First-principles data

formula & space group & system & theory & AMSET electron mobility along the second-best axis at 300 K [cm2/V·s] & POP share of the total electron scattering rate at 300 K (pure crystal) [%] & Fröhlich scattering rate for electrons in the pristine material at 300 K [per ps] & electron mobility at n = 10¹⁹ cm⁻³ and 300 K (AMSET) [cm2/V·s] & σ (AMSET, n_e = 10¹⁹ cm⁻³, T = 300 K) [S/cm] & n-type PF_max at 300 K (AMSET, best axis) [μW/(cm K²)] \\
\hline
α-LiAlO2 & R-3m & temperature: 300, carriers: electrons, doping: 19 & r2SCAN & 145 & 83 & 21.4 & 81 & 130 & 5.1 \\
Ba2Sc2O5 & No. 46 & temperature: 300, carriers: electrons, doping: 19 & r2SCAN & 23 & 98 & 82.4 & 33 & 53 & 4.1 \\
ordered CdSe0.875S0.125 & No. 216 & temperature: 300, carriers: electrons, doping: 19 & r2SCAN & 472 & 97 & 32.8 & 470 & 753 & 5.1 \\
Nd2O2(O2) & No. 12 & temperature: 300, carriers: electrons, doping: 19 & r2SCAN & 27 & 98 & 77.0 & 25 & 41 & 24.4 \\
Sr2La2O5 & No. 64 & temperature: 300, carriers: electrons, doping: 19 & r2SCAN & 12 & 98 & 121.0 & 15 & 24 & 8.7 \\